{"compound": "ZnInGaO4", "space_group": "R3m", "system": "Gd on Zn's site", "method": "hybrid DFT (HSE06)", "remark": "a further charge may be stable; this method missed its lab check", "highest thermodynamically stable charge state [e]": 1, "lowest stable defect charge state [e]": 0.00}
{"compound": "cubic Y2O3", "space_group": "Ia-3", "system": "Mg on Y's site, on the 24d site with 6 O neighbours at a mean 2.28 Å", "method": "r2SCAN with HSE06 band edges", "remark": "a further charge may be stable; this method missed its lab check", "highest thermodynamically stable charge state [e]": 1, "lowest stable defect charge state [e]": -1}
{"compound": "baddeleyite-type hafnium oxide", "system": "point defect Ag_Hf", "method": "hybrid DFT (HSE06)", "highest thermodynamically stable charge state [e]": 1, "lowest stable defect charge state [e]": -3}
{"compound": "4H-silicon carbide", "system": "point defect Ni_Si, lattice site of multiplicity 2 and Wyckoff letter b, bonded to 4 C, bond lengths averaging 1.89 Å", "method": "hybrid DFT (HSE06)", "remark": "this method missed its lab check", "highest thermodynamically stable charge state [e]": 1, "lowest stable defect charge state [e]": -2}
{"compound": "zinc-blende GeSi", "system": "point defect Ca_Ge", "method": "hybrid DFT (HSE06)", "remark": "a further charge may be stable", "highest thermodynamically stable charge state [e]": 0.00, "lowest stable defect charge state [e]": -2}
{"compound": "ζ-niobium pentoxide", "system": "point defect P_Nb", "method": "r2SCAN with HSE06 band edges", "remark": "the carriers may be the host's own; a charge may not be stable", "highest thermodynamically stable charge state [e]": 4}
{"compound": "GeSi3", "space_group": "P-4m2", "system": "F on Ge's site, an ordered alloy", "method": "hybrid DFT (HSE06)", "remark": "this method missed its lab check", "highest thermodynamically stable charge state [e]": 1}
{"compound": "bixbyite In2O3", "space_group": "Ia-3", "system": "Si on In's site, on the 8a site with 6 O neighbours at a mean 2.18 Å", "method": "r2SCAN with HSE06 band edges", "remark": "a further charge may be stable; this method missed its lab check", "highest thermodynamically stable charge state [e]": 1, "lowest stable defect charge state [e]": 0.00}
{"compound": "zinc telluride", "system": "point defect Ge_Te", "method": "hybrid DFT (HSE06)", "highest thermodynamically stable charge state [e]": 1, "lowest stable defect charge state [e]": -2}
{"compound": "aluminum arsenide", "system": "point defect I_As", "method": "hybrid DFT (HSE06)", "remark": "a further charge may be stable", "highest thermodynamically stable charge state [e]": 2, "lowest stable defect charge state [e]": 0.00}
{"compound": "zinc oxide", "system": "point defect B_O", "method": "r2SCAN with HSE06 band edges", "remark": "a further charge may be stable", "highest thermodynamically stable charge state [e]": 3, "lowest stable defect charge state [e]": 2}
{"compound": "magnesium oxide", "system": "point defect Cl_O", "method": "DD-RSH-CAM", "remark": "a further charge may be stable; this method missed its lab check", "highest thermodynamically stable charge state [e]": 1, "lowest stable defect charge state [e]": 0.00}